First-principles data

r²SCAN+rVV10 gives the band of the antisymmetric N-H stretch of weakly hydrogen-bonded NH2 bonded to Ga (4 modes per cell) at the reacting site before the step N-H* + HfCl4 → N-HfCl3* + HCl on NH<sub>2</sub>/H-terminated GaN(10-10) (one NH<sub>2</sub> on each surface Ga, one H on each surface N) (cell area 1.0 nm²) (remark: rough for a hydrogen-bonded group) a band position with Morse anharmonic correction of 3351 1/cm. r²SCAN+rVV10 predicts that the band of the O-H stretch of hydrogen-bonded OH bonded to three Al (one mode per cell) at the reacting site after the step O-SiMe3* + Al2Me6 → O-Al2Me5* + SiMe4 (earlier: SiMe3(NMe2) binds at O-H and loses NMe2 as HNMe2) on hydroxyl-terminated α-Al<sub>2</sub>O<sub>3</sub>(0001) (15.3 μ-OH/nm²) (cell area 1.4 nm²) (remark: such values missed their lab check in r2SCAN+rVV10; the product may have lower forms; rough for a hydrogen-bonded group) has a band position with Morse anharmonic correction of 2952 1/cm. r²SCAN+rVV10 gives the band of the O-H stretch of hydrogen-bonded OH bonded to Si (the lower in wavenumber of 2 such; one mode per cell) at the reacting site after the step O-MoCl4* + H2O → O-MoCl3(OH)* + HCl (earlier: MoCl5 binds at O-H and loses Cl as HCl) on α-cristobalite SiO<sub>2</sub>(101) slab bearing 4.9 single silanols (≡Si-OH) per square nanometer of surface (cell area 1.6 nm²) (remark: such values missed their lab check in r2SCAN+rVV10; the product may have lower forms; rough for a hydrogen-bonded group) a band position with Morse anharmonic correction of 3367 1/cm. r²SCAN+rVV10 gives the band of the O-H stretch of hydrogen-bonded OH bonded to two Zr (2 modes per cell) at the reacting site before the step O-H* + HfCl4 → O-HfCl3* + HCl on hydroxyl-covered monoclinic ZrO<sub>2</sub>(001) with 7.5 bridged OH groups per nm² (cell area 1.1 nm²) (remark: such values missed their lab check in r2SCAN+rVV10; rough for a hydrogen-bonded group) a band position with Morse anharmonic correction of 3329 1/cm. r²SCAN+rVV10 predicts that the band of the free N-H stretch of hydrogen-bonded NH2 bonded to Al (one mode per cell) at the reacting site before the step N-H* + N-Hf(NH2)3* → (N)2Hf(NH2)2* + NH3 (earlier: HfCl4 binds at N-H and loses Cl as HCl, then NH3 replaces the grafted group's Cl with NH2, releasing HCl (three times)) on NH<sub>2</sub>/H-terminated AlN(10-10) (one NH<sub>2</sub> on each surface Al, one H on each surface N) (cell area 0.9 nm²) (remark: rough for a hydrogen-bonded group) has a band position with Morse anharmonic correction of 3420 1/cm.